First-principles data

formula & system & theory & remark & Bader charge of the reacting Ta atom at the transition state [e] & Bader charge of the reacting O atom at the transition state [e] \\
\hline
amorphous Ta2O5 with 4.7 OH per nm² & etch step *Ta + *OH + HF(g) + HF(g) → *Ta-F + HF(g) + H2O(g) (HF turning OH into H2O, with a second HF as the proton's relay), at a site with one Ta that starts bonded to O at 1.88, O at 1.89, O at 1.90, O at 1.91 and O at 2.05 Å, 1.27 nm² cell & r²SCAN+rVV10 & one patch of a glass that a learned potential made; the surface is metastable, as it has a lower form; charges from the smooth valence density & 2.93 & -1.26 \\